formula  symmetry  system  method  result
trigonal Rb2LiIrI6  P-3m1, no. 164  at 1 GPa  DFT-HSE06  lattice parameter along the a axis 7.845 Å; lattice constant c 6.875 Å; volumetric mass density 5.129 g/cm³; nearest-neighbor distance averaged over all atoms 2.923 Å; shortest bond length from Rb to its first coordination sphere 3.806 Å; longest Rb bond length in the first coordination shell 3.925 Å
tetragonal ordered Rb1.5K0.5Po  P-4m2, no. 115  -  PET-MAD-S 1.6 (machine-learned potential)  enthalpy of formation -1.1 eV/atom